SiO₂(101) (α-cristobalite, 4.9 single silanols/nm²), band of the bend of OH bonded to Si (mixed with the Si-O stretch of OH bonded to Si; the lower in wavenumber of 2 such; one mode per cell) at the reacting site after the step O-Hf(C5H5)(OH)2* + H2O → O-Hf(OH)3* + CpH (earlier: HfCp(NMe2)3 binds at O-H and loses NMe2 as HNMe2, then H2O replaces the grafted group's NMe2 with OH, releasing HNMe2 (twice)), lateral cell size 1.6 nm² by DFT-PBEsol (remark: not checked against measurements; the product may have lower forms) → infrared band strength per cell for out-of-plane polarisation 20 km/mol